Simulation summary

DFT-r2SCAN run on TiCe4O4Se4 in C2/m, no. 12 finished: O 2p electron count per atom (filled states) = 4.7, O 2p-band center vs. EF (occupied states) = -4.89 eV, Se 4p electron count per atom (filled states) = 4.6, Se 4p-band center vs. EF (occupied states) = -2.80 eV